Simulation summary

* Si(111), with one H on each top Si atom, then modified (H replaced by F: 0.9 per nm²), recoil ejection of F from the surface, kick along the outward normal to the F atom, which has 1 F-Si bond to the surface and is outermost, 1.15 nm² cell at 0 K, one trajectory after a recoil of 6.639 eV: r2SCAN molecular dynamics m(F) within the atomic spheres at t = 6.88 fs 0.00 μ_B, m(F) within the atomic spheres at t = 15.17 fs 0.00 μ_B, m(F) within the atomic spheres at t = 24.17 fs 0.00 μ_B, m(F) within the atomic spheres at t = 36.17 fs 0.44 μ_B, m(F) within the atomic spheres at t = 51.17 fs 0.50 μ_B
* amorphous Al2O3 with 7.2 OH per nm², reaction O-H* + Mo(PhEt)2 → O-Mo(PhEt)(PhEt·H)* (Mo(PhEt)2 = bis(ethylbenzene)molybdenum) at a full inhibitor layer of acetic acid (bound by AcOH + OH* → C2H3O2* + H2O; 5.4 per nm²), less one molecule per cell,, 1.11 nm² cell: r2SCAN+rVV10 (remark: a surface atom is drawn up, over an unknown barrier; an unconfirmed saddle; one patch of a glass that a learned potential made; the reference layer relaxed to a lower form; the slab has a lower form) transition-state Bader charge of the reacting O atom -1.39 e, transition-state Bader charge of the reacting H atom 0.37 e, transition-state Bader charge of the reacting Mo atom 1.37 e, transition-state Bader charge of the reacting C atom -0.12 e
* a-InGaZnO4 at a low density of 5.53 g/cm³, In atom (bonded to 5 O; to 6 O without the defect; 3.33 Å from the defect) at an O vacancy holding one H (charge +1; as H on metal; the missing O was bonded to 2 In and 1 Zn; nearest metals In at 1.9 Å, In at 2.0 Å, In at 3.2 Å, Zn at 3.4 Å and In at 3.4 Å): LAK on r2SCAN geometries (remark: such values missed their lab check, which had only other elements; a learned potential made the glass; includes a lasting rearrangement of the glass) ¹¹⁵In C_Q -106 MHz
* vacuum-separated HfO2 (010) slab containing 6 cation planes and constructed from the non-centrosymmetric orthorhombic structure (space group Pca2_1), 26 Å² surface cell with 2 O chemisorbed on each side in a peroxide configuration, polar along [001]: r2SCAN+rVV10 (remark: not checked against measurements) mean cation Bader charge Q_B in cation layer 1 from the higher-vacuum-level side 2.58 e, mean cation Bader charge Q_B in cation layer 2 from the higher-vacuum-level side 2.66 e, mean cation Bader charge Q_B in cation layer 3 from the higher-vacuum-level side 2.66 e, mean cation Bader charge Q_B in cation layer 4 from the higher-vacuum-level side 2.66 e, mean cation Bader charge Q_B in cation layer 5 from the higher-vacuum-level side 2.66 e, mean cation Bader charge Q_B in cation layer 6 from the higher-vacuum-level side 2.66 e
* 4H-SiC, fluorine replacing carbon next to nitrogen replacing carbon (FC–NC), 4H polytype, charge +1, spin 1/2, on the hexagonal site of C and the quasi-cubic site of C, about C1 symmetry, nucleus: C with 4 Si at 1.88 Å, 4.93 Å from the atom with the most spin: HSE06 (remark: this charge is never the stable one) smallest-magnitude principal value of the ¹³C hyperfine tensor 29.0 MHz, middle principal component of the carbon-13 HFC tensor (ordered by magnitude) 29.3 MHz, largest-magnitude principal value of the ¹³C hyperfine tensor 37.7 MHz, core spin-polarisation contribution to the ¹³C Fermi contact term -2.37 MHz
* gaseous HfCl3(NiPr2): PBE0-D3(BJ) d_min(Hf-Cl), central atom to ligand 2.325 Å, maximum centre–ligand Hf–Cl bond distance 2.341 Å, Hf-N bond length (central atom to ligand) 1.965 Å, intrinsic atomic orbital partial charge on the central hafnium 1.23 e, q_Bader(Hf), central atom 2.41 e
* amorphous SiO2 surface at a coverage of 4.1 OH per nm², C atom (in C8H25N4Sn; bonded to 3 H and N; one of 8 alike) of reacted Sn(NMe2)4 (turned into C8H25N4Sn (with H from the slab, on O)), coverage = 0.69/nm2: r2SCAN on r2SCAN+rVV10 geometries (remark: one small patch, and a learned potential made the glass; the surface is metastable, as it has a lower form; other products may be lower) Bader effective charge of carbon in the ground state 0.47 e, final-state Bader charge of C, including the core-hole charge -0.72 e, adsorbate's uptake of Bader electrons in response to core ionisation (overstates the charge transfer) 0.08, full span of initial-state C 1s XPS shifts within the set of like atoms (highest − lowest) 1.10 eV
* aqueous-phase Si–O bond scission in the SiO2 cluster model Si(OSiH3)(OH)2-OSiH3 by CH3COOH, with 3 extra explicit water molecules and 1 M etchant, via an associative route: ωB97M-V/C-PCM//B3LYP-D4 (remark: this method missed its lab check; the change with temperature is unreliable) log10 of the reaction rate per bond in 1/s from the Eyring equation at 80 °C with 1 M etchant -1.9
* non-crystalline In–Ga–Zn oxide with [In]:[Ga]:[Zn] = 2:2:1, O atom (bonded to 2 In and 1 Ga at 1.91 to 2.11 Å), pristine structure from quench run 6: HSE06 on r2SCAN geometries (remark: such values missed their lab check; a learned potential made the glass) C_Q (e²qQ/h) of ¹⁷O 5.39 MHz
* wurtzite GaN, rhenium replacing gallium (ReGa), total magnetization (μB): 1 for q = +1, 0 for q = 0: r2SCAN + one-dimensional multiphonon theory with HSE06 coupling (remark: one charge would lose its carrier to a band; other routes probably dominate; such values missed their lab check badly, and real capture can be far faster) direct NMP electron capture cross section, 300 K, charge state +1 6.3e-21 cm²
* the reaction Rh(CH2CHCH2)(CO)2* + O* → Rh(CH2CHCH2)(CO)* + CO2* on Rh(111): optB88-vdW//rev-vdW-DF2 (remark: the same calculation in rev-vdW-DF2 missed its lab check; the path may rise further; only an estimate, as no saddle converged) reaction barrier referenced to the separately adsorbed reactants 1.69 eV
* clean Cu(111) surface versus an a-SiO2 surface with 4.1 OH groups per nm², initial uptake of (cyclopentadienyl)tris(dimethylamido)hafnium after the inhibitor methanesulfonic acid (100 Pa; a layer with a one-molecule gap in each cell wherever it stays), precursor pressure of 10 Pa: transition-state theory on rev-vdW-DF2//r2SCAN+rVV10 (no better than guessing on published processes) (remark: this method missed its lab check on sticking probabilities; first steps on ideal surfaces, not a film's selectivity; one patch of a glass that a learned potential made; the slab has a lower form; this approach missed its lab check on selectivity; uptake on Cu(111) is rough; uptake on SiO2 is rough) log10 of the uptake rate ratio of Cu(111) to SiO2 at 150 °C 4.5
* Si(nPr)(OMe)3 adsorbed on bare W(110), coverage 0.67 per nm², reacted: split into SiC5H13O2 (on W) and CH3O (on W), 1 Si-O bond opened: rev-vdW-DF2 (remark: the same calculation in r2SCAN+rVV10 missed its lab check; other products may be lower) adsorption energy with surface reaction, referenced to the gas-phase molecule (exothermic negative) -2.48 eV
* the reaction NCCN* → 2 CN* on Mo(321): harmonic transition-state theory on r2SCAN+rVV10//rev-vdW-DF2 (remark: the same calculation in rev-vdW-DF2 missed its lab check on barriers) log₁₀ of the forward rate constant k_f (s⁻¹) at 200 °C 13.0, log₁₀ of the forward rate constant k_f (s⁻¹) at 300 °C 13.0, log₁₀ of the forward rate constant k_f (s⁻¹) at 400 °C 13.0, lg(k_rev/s⁻¹) at 300 °C, site-normalised, unit coverages -1.6
* oxidative attack of HO2⁻ on the Si–Si bond of the Si(OH)3–SiH2OH cluster model of Si in water, microsolvated by 3 additional H2O, etchant at 1 M, multistep oxidative route, not the lowest identified: DLPNO-CCSD(T)/CBS//B3LYP-D4 plus ωB97M-V/SMD solvation (remark: this method missed its lab check) maximum Gibbs energy rise from the reactants or any minimum to a later transition state at 25 °C 31.9 kJ/mol
* AlN(0001) with every outermost Al singly capped (NH2:NH3 = 3:1), after adsorptive uptake of 6.0 HF nm⁻², removal of one surface atom as NH3(g), surface unit cell of 1.00 nm²: r2SCAN+rVV10 (remark: not checked against measurements; an upper bound; the polar slab has an unscreened field) energy cost of removal at the easiest site found, with any ligands abstracted from the surface 0.54 eV
* gas-phase dissociative electron attachment e⁻ + ScH(vinyl)2 → Sc(vinyl)2 + H⁻: ωB97M-V//ωB97X-D3(BJ) (remark: not checked against measurements) E_th (thermochemical, 0 K) 2.44 eV
* non-crystalline In–Ga–Zn oxide with [In]:[Ga]:[Zn] = 5:1:3, metal with a share of the trapped electrons at an O vacancy holding one H (charge -1; with two electrons trapped on metals): r2SCAN (remark: such values missed their lab check, which had only other elements; a learned potential made the glass; most sites may ionize in a larger cell; most sites are probably less stable than at charge +1) 10-site mean of the magnitude of C_Q = eQV_zz/h for In-115 where the atom in question is In 259 MHz, minimum magnitude of the ¹¹⁵In quadrupolar coupling constant C_Q over 10 In sites 86 MHz, upper end of the range of ¹¹⁵In C_Q magnitudes at 10 indium sites 415 MHz, 1σ spread in the magnitude of C_Q(¹¹⁵In) across 10 In sites 111 MHz, 3-site mean of the magnitude of C_Q = eQV_zz/h for In-115 bound to 4 O 230 MHz, 4-site mean of the magnitude of C_Q = eQV_zz/h for In-115 bound to 5 O 177 MHz
* one Na atom on a substrate-free 1H-MoS2 single layer with an isolated S vacancy in the upper atomic plane of S: HSE06+rVV10 on r2SCAN+rVV10 geometries (remark: not checked against measurements) through-sheet diffusion barrier from above, starting at the landing site 7.48 eV, bottom-to-top penetration barrier (E_b) from the as-landed adsorbed state 7.19 eV
* a-InGaO (In:Ga = 1:5), Ga atom (bonded to 4 O; 3.55 Å from the defect) at an O vacancy holding one H (charge +1; as H on metal; the missing O was bonded to 1 In and 3 Ga; nearest metals Ga at 2.0 Å, In at 2.3 Å, Ga at 2.4 Å, Ga at 2.9 Å and In at 3.6 Å): HSE06 on r2SCAN geometries (remark: such values missed their lab check; a learned potential made the glass) ⁷¹Ga quadrupolar coupling constant C_Q 20.7 MHz
* gaseous CoF(CO)3⁻, anion of: tricarbonylfluorocobalt: ωB97M-V//ωB97X-D3(BJ) multiplicity of the electronic ground state 2
* clean Cu(111), O atom (bonded to 2 H, and to Cu of the surface) of intact adsorbed H2O, coverage = 1.14/nm2: RPBE ΔSCF on r2SCAN+rVV10 geometries (remark: not checked against measurements) O 1s binding energy shift relative to O bonded to 2 H in gas-phase H2O, with the work function of the adsorbate-free surface added -2.14 eV
* H-passivated Si(001)-2×1, except at the reaction site, with a single subsurface P atom just below that site, reaction SiHCl3(g) → SiHCl2* + Cl* (dissociative adsorption) at the two atoms of one dimer (bare Si and bare Si), surface cell area 2.36 nm²: r2SCAN+rVV10 ZPE correction to the activation barrier, relative to the adsorbed state -0.01 eV, ZPE contribution to the saddle-point energy relative to the separated reactants 0.00 eV, zero-point correction to E_ads before reaction 0.01 eV, change in the product's energy relative to the separated reactants on including ZPE 0.02 eV
* reaction 11/4 Mo3Si(s) + SiH3CH3(g) → 5/4 Mo5Si3(s) + Mo2C(s) + 3 H2(g): RPBE//rev-vdW-DF2 (remark: not checked against measurements) ΔE_elec of reaction 0.13 eV, Gibbs reaction energy at 200 °C, all gases at 1 bar each -1.18 eV, Gibbs reaction energy at 300 °C, all gases at 1 bar each -1.38 eV, Gibbs reaction energy at 400 °C, all gases at 1 bar each -1.59 eV
* GeH4 adsorbed on bare NiAl(110), coverage 1.08 per nm², intact: r2SCAN+rVV10 (remark: at best metastable, as a reacted form is lower in r2SCAN+rVV10) net Bader charge of the adsorbate -0.03 e, adsorbate-induced work-function shift, Δφ -0.12 eV
* aqueous cleavage of the Ge-Si bond of Ge(OSiH3)(SiH3)2-SiH3 (a cluster model of SiGe under its native oxide) by HF, 3 additional explicit water molecules, 1 M etchant, direct pathway without adduct formation: ωB97M-V/SMD//B3LYP-D4 (remark: this method missed its lab check; ωB97M-V's barriers for Ge and SiGe are far above those from measured etch rates) maximum Gibbs energy rise from the reactants or any minimum to a later transition state at 25 °C 153.5 kJ/mol, log10 of the reaction rate per bond in 1/s from the Eyring equation at 25 °C with 1 M etchant -14.1, log10 k_Eyring (second order, per bond, k in L mol⁻¹ s⁻¹, dilute limit, 25 °C) -14.1
* clean Ru(0001), reaction [C4H10O3P]H* + RuCp2 → [C4H10O3P]Ru(C5H5)* + CpH (RuCp2 = bis(cyclopentadienyl)ruthenium) at a full inhibitor layer of butylphosphonic acid (bound by BuPO3H2 → PC4H10O3* + ½ H2; 5.7 per nm²), less one molecule per cell,, 1.57 nm² surface unit cell, gas-phase pressure of 10 Pa: transition-state theory on optB88-vdW//r2SCAN+rVV10 (remark: not checked against measurements; from a constrained structure, not a true saddle; the final products' energy is unknown; the reference layer relaxed to a lower form; with estimated vibrations) log10(net TOF / s⁻¹) at 150 °C, without competing reactions -31.6, log10(net TOF / s⁻¹) at 250 °C, without competing reactions -25.7, log10(net TOF / s⁻¹) at 350 °C, without competing reactions -21.6
* SiO2/Si(001) interface (model 2), Si dangling bond (backed by three Si, a model of the Pb1 centre) near the interface, 1.1 Å into the Si from interface 2, total charge 0, reaction: Si• + H2 → Si-H + H: HISS (remark: one path at one site in one model; the released atom ends up bonded, not free; the same calculation in HSE06 missed its lab check) initial-state energy relative to the isolated neutral dangling bond and gas-phase H2 0.20 eV, energy of the transition state with respect to the neutral dangling bond plus free H2 1.40 eV, ΔE_FS vs. DB⁰ + H2(g) 0.61 eV, reaction energy from isolated reactants to isolated products 1.15 eV
* BPSG with an atomic ratio B:P:Si = 3:2:14 (modeled as Si28B6P4O75), one CH4 molecule: transition-state theory on rev-vdW-DF2 on r2SCAN+rVV10 geometries (remark: not checked against measurements; the glass is a bond-switching model; uncertain by an order of magnitude or more; a real film may be far more permeable; in some cells counted from a lower form of the glass, or the gas only turns or shifts at the saddle) log10 permeability in mol/(m s Pa) at 25 °C (dilute-gas limit, median of 5 cells) -40.0, log10 permeability in mol/(m s Pa) at 200 °C (dilute-gas limit, median of 5 cells) -30.8, log10 permeability in mol/(m s Pa) at 400 °C (dilute-gas limit, median of 5 cells) -26.0, log10 permeability in mol/(m s Pa) at 900 °C (dilute-gas limit, median of 5 cells) -21.1
* the aqueous cleavage of the Hf-N bond of Hf(NH2)3-NHHf(NH2)3 (a cluster model of a nitrogen-rich nitride of Hf) by HCl, 3 further explicit waters, etchant at 1 mol/L, its parts already together, a path on which the metal first binds the new group: ωB97M-V/C-PCM//B3LYP-D4 (remark: this method missed its lab check; rough, as its top isn't a saddle; the metal has fewer neighbors than in many solids, so may react far more easily than its film; the metal may hold too few waters; ωB97M-V's barriers on metals are below measured ones; forms with a further bridge, which can be much lower, were left out) maximum Gibbs energy rise from the reactants or any minimum to a later transition state at 25 °C 65.7 kJ/mol, log10 of the Eyring rate constant per bond (s⁻¹) at 25 °C and 1 M preassociated etchant 1.3
* Sb_2 cluster on 1L-WS2, most stable cluster geometry obtained, surface reaction not included: r2SCAN+rVV10 (remark: this method missed its lab check) −E_form per atom of the adsorbed cluster, relative to isolated adatoms (positive = stable) 1.34 eV, E_detach (one atom to an isolated adatom) 2.68 eV, energy released per atom on forming the adsorbed cluster from free gas-phase atoms (positive if exothermic) 1.58 eV
* non-crystalline In–Ga–Zn oxide with [In]:[Ga]:[Zn] = 10:1:1, O atom (bonded to 4 In; 2.77 Å from the defect) at an O vacancy (charge +2; the missing O was bonded to 3 In; nearest metals In at 1.7 Å, In at 2.3 Å, In at 2.4 Å, In at 3.1 Å and In at 3.3 Å): r2SCAN (remark: not checked against measurements; a learned potential made the glass; includes a lasting rearrangement of the glass; without the cell's charged background, about 0.2 eV higher per unit of positive charge; with the core hole its sign may differ) initial-state ΔBE(O 1s) vs. the O mean in the defect-free film -0.24 eV, change in the atom's initial-state O 1s binding energy on introducing the defect -0.02 eV